Ru2Co2Ag (I4mm) by PET-OMat-S (machine-learned potential) → lowest optical phonon at the zone centre (negative if imaginary) 88.92 cm⁻¹
In2AlN3 (Cmc21) by PBEsol → lowest optical phonon at the zone centre (negative if imaginary) 100.9 cm⁻¹
Al2In (P-3m1) by PET-MAD-S 1.6 (machine-learned potential) → lowest optical phonon at the zone centre (negative if imaginary) 51.37 cm⁻¹
Zn5Ag (Cmmm) by PET-OMat-S (machine-learned potential) → lowest optical phonon at the zone centre (negative if imaginary) 66.13 cm⁻¹
Cu8Mo (I4/mmm) by GFN1-xTB (tight binding) → lowest optical phonon at the zone centre (negative if imaginary) -37.86 cm⁻¹
AlTaNb2W4 (C2/m) by PET-OMat-S (machine-learned potential) → lowest optical phonon at the zone centre (negative if imaginary) 106.9 cm⁻¹
Mg2PbSeTe2 (P3m1) by SevenNet-0 (machine-learned potential) → lowest optical phonon at the zone centre (negative if imaginary) 22.08 cm⁻¹
Y3CuO (P4/mbm) by MACE-MPA-0 (machine-learned potential) → lowest optical phonon at the zone centre (negative if imaginary) 53.41 cm⁻¹
WZ indium(III) arsenide by r2SCAN → lowest optical phonon at the zone centre (negative if imaginary) 41.81 cm⁻¹
PdNbNO (P4/nmm) by PBEsol → lowest optical phonon at the zone centre (negative if imaginary) -370.5 cm⁻¹
ordered Cd0.5Zn0.5Se (P3m1), biaxially strained by -3.6% in the (0001) plane by Stillinger-Weber (force field) → lowest optical phonon at the zone centre (negative if imaginary) 76.32 cm⁻¹
In4Mn2Sc (I4/mmm) by PBEsol → lowest optical phonon at the zone centre (negative if imaginary) 56.75 cm⁻¹
Ga2La (P6/mmm), -2% uniaxial deformation along [1-100] by PBEsol → lowest optical phonon at the zone centre (negative if imaginary) 56.67 cm⁻¹
Y2AuPt3 (P4mm) by r2SCAN → lowest optical phonon at the zone centre (negative if imaginary) 19.29 cm⁻¹
HfVS4 (I-4) by PET-OMat-S (machine-learned potential) → lowest optical phonon at the zone centre (negative if imaginary) 64.96 cm⁻¹
dipalladium silicide (P63/mmc) by SevenNet-l3i5 (machine-learned potential) → lowest optical phonon at the zone centre (negative if imaginary) -123.2 cm⁻¹
Hf4C3O (Cmmm) by MACE-MPA-0 (machine-learned potential) → lowest optical phonon at the zone centre (negative if imaginary) 108.3 cm⁻¹
ZnY2SiN4 (I-42m) by SevenNet-0 (machine-learned potential) → lowest optical phonon at the zone centre (negative if imaginary) 123.0 cm⁻¹
Ni3Pd2Fe3Mn2 (P4/mmm) by PET-OMat-S (machine-learned potential) → lowest optical phonon at the zone centre (negative if imaginary) 58.96 cm⁻¹
CaLaAuCu (F-43m) by PBEsol → lowest optical phonon at the zone centre (negative if imaginary) 56.98 cm⁻¹
Bi2CdO4 (C2/m) by PBEsol → lowest optical phonon at the zone centre (negative if imaginary) -25.72 cm⁻¹, mean electronic relative permittivity 6.738, long-wavelength refractive index (mean over directions) 2.596
C4H12Br6O4Ta2 (P-1), under 1.5 GPa pressure by HSE06+D3(BJ) → lowest optical phonon at the zone centre (negative if imaginary) 33.22 cm⁻¹
CBrN (P4/nmm) by LDA → lowest optical phonon at the zone centre (negative if imaginary) 60.64 cm⁻¹
HgMgSeTe (Pmm2), fixed CdHgSeTe cell by PBEsol → lowest optical phonon at the zone centre (negative if imaginary) 29.61 cm⁻¹
Nb3MnSi2Sn2 (P-6m2) by PBEsol → lowest optical phonon at the zone centre (negative if imaginary) 57.25 cm⁻¹
GaPt2Sc (Cmcm) by MACE-MPA-0 (machine-learned potential) → lowest optical phonon at the zone centre (negative if imaginary) 60.42 cm⁻¹
InScSe3 (P21/m) by PBEsol → lowest optical phonon at the zone centre (negative if imaginary) 22.41 cm⁻¹
Cd6S5Se (P31m) by Stillinger-Weber (force field) → lowest optical phonon at the zone centre (negative if imaginary) 91.74 cm⁻¹
RuNbLiGe (F-43m) by GAM → lowest optical phonon at the zone centre (negative if imaginary) 211.9 cm⁻¹, birefringence (extraordinary less ordinary index) 0.000
Li2TlCsBr4 (I-42m) by PBEsol → lowest optical phonon at the zone centre (negative if imaginary) 30.11 cm⁻¹, mean electronic relative permittivity 3.423, long-wavelength refractive index (mean over directions) 1.850, birefringence (extraordinary less ordinary index) 0.008
CoZr3Si3 (C2/m) by PET-OMat-S (machine-learned potential) → lowest optical phonon at the zone centre (negative if imaginary) 94.18 cm⁻¹
Pd3Co5 (Pmm2) by EAM (force field) → lowest optical phonon at the zone centre (negative if imaginary) 64.18 cm⁻¹